At the DFT-LDA level, VO2 (space group P4_2/mnm) (on the lattice of SnO2) shows an elastic constant C44 of 39.31 GPa and a largest spin moment on one atom of 1.113 μB.

At the DFT-LDA level, GePbC2 (space group P-6m2) shows a volume of 17 Å³ per atom.

At the SCAN level, PbCsI2Br perovskite (space group P4/mmm) (remark: doubtful: it includes the strain energy of another functional's geometry) shows an energy of formation of -1.3 eV per atom.

At the MACE-MPA-0 (machine-learned potential) level, Nb2CaSrO6 (space group P4/mmm) shows a lowest optical phonon at the zone centre (negative if imaginary) of -124.8 cm⁻¹.